The reaction Si-CH3 + H2S → Si-SH + CH4 of one molecule with one Si-CH3 bond in organosilicate glass (SiCOH) with one methyl group to each Si (modelled as Si22C22O33H66) (at one 1.85 Å bond picked for a low product, with the attacked Si bonded to 2 O and 2 C, and the leaving C to 3 H and 1 Si at angles of 111°, 111° and 112° to the bond) was studied in transition-state theory on r2SCAN+rVV10 (remark: not checked against measurements; the glass is a bond-switching model; no tunnelling or back reaction), where its log10 prefactor (s⁻¹, incl. ZPE term, 25 °C) equals 13.8, its log10 of the rate constant in s⁻¹ from the pre-reaction complex at 400 °C equals -3.5, its log10 of the reaction rate per bond in s⁻¹ at 400 °C, in equilibrium with the gas at 1 bar equals -9.7, its log10 prefactor (s⁻¹, incl. ZPE term, 400 °C) equals 13.2, its log10 of the rate constant in s⁻¹ from the pre-reaction complex at 900 °C equals 3.4 and its log10 of the reaction rate per bond in s⁻¹ at 900 °C, in equilibrium with the gas at 1 bar equals -3.1.

Within RPBE on rescaled r2SCAN geometries, Cl trapped at a vacancy of V in vanadium nitride (VN) (P-6m2, #187) (Cl next to 6 N and 3 V, including the vacancy's formation, Cl taken from Cl2 gas, removed V referred to the pure element) (remark: not checked against measurements) is found to have a heat of solution without zero-point correction of 9.12 eV and a dissolution energy with r2SCAN zero-point correction of 9.15 eV.

Within RPBE on PBEsol geometries, interstitial S at the 1/2⟨110⟩ 60° dislocation in gold (Au) (Fm-3m, #225) (Burgers vector 1/2⟨110⟩, line along ⟨110⟩, glide plane (111), one defect per 8.7 Å of line) (remark: the same calculation in r2SCAN missed its lab check in other metals) is found to have a defect–dislocation binding energy, positive for attraction of 1.26 eV.

Within DD-r2SCAN, C on O's site next to a vacancy of O in β-Ga2O3 (C2/m) (on the O site with 4 Ga neighbours at a mean 2.01 Å and the O site with 3 Ga neighbours at a mean 1.87 Å, net spin 1 μB at charge +3 and 0 μB at charge +2) (remark: one charge is never the lowest (negative U); the pair isn't bound at some charges; the host also self-traps holes; such values missed their lab check) is found to have a vertical luminescence energy for valence-band hole capture, initial defect charge +2 of 0.65 eV and a vertical optical ionization energy, hole to the valence band, initial charge state +3 of 3.29 eV.

An H atom (of a hydroxyl; nearest O at 0.988 and 1.76 Å; its O has Zn at 2.08 Å (which has 4 O), Zn at 2.11 Å (4 O), In at 2.13 Å (5 O)) at interstitial H (charge +1; as a hydroxyl; nearest metals Zn at 2.4 Å, Zn at 2.6 Å, Ga at 2.6 Å, In at 2.8 Å and Ga at 2.8 Å) in amorphous mixed oxide of indium, gallium and zinc in the atomic proportions 1:1:2 was studied in LAK on r2SCAN geometries (remark: such values missed their lab check, which had only other elements; a learned potential made the glass), where its ²H quadrupole coupling constant C_Q equals 0.222 MHz and its EFG tensor asymmetry equals 0.04.

rock salt ZnO with Se on 4.17% of the anion sites (stress-free, Zn48O46Se2 cell) was studied in r2SCAN+rVV10 (remark: not checked against measurements), where its cell length a equals 4.310 Å.

Within PBEsol ΔSCF on r2SCAN+rVV10 geometries, a Sb atom (in Cl2Sb; bonded to 2 Cl, and to N of the surface) of the adsorbed product of the step N-H* + SbCl3 → N-SbCl2* + HCl on (0001) face of beta-Si3N4 bearing 6.0 NH2 and 6.0 NH species per square nanometre (coverage 0.67 per nm²) (remark: its lab check passed, but had no case like this; its calibration, in a metal, may not carry over; the product may have lower forms; less sure, as electrons probably drifted into a level that the hole pulls down) is found to have a Sb 3d5/2 BE (vs. E_vac of the adsorbate-free surface, one-point calibration to experiment) of 534.68 eV.

Within transition-state theory on PBEsol with r2SCAN+rVV10's prefactor, a single Ta adatom at an A step (with a square microfacet) of Cu(111) (remark: the same calculation in r2SCAN+rVV10 missed its lab check on barriers; the adatom is metastable, as it's lower once it enters or rearranges the surface; functionals disagree on its spin) is found to have a single-path rate of adatom descent at the step via the hopping mechanism at 25 °C of 6.4e-09 s⁻¹, a single-path rate of adatom descent at the step via the hopping mechanism at 100 °C of 8.7e-05 s⁻¹, a single-path rate of adatom descent at the step via the hopping mechanism at 250 °C of 4.5 s⁻¹ and a single-path rate of adatom descent at the step via the hopping mechanism at 400 °C of 1800 s⁻¹.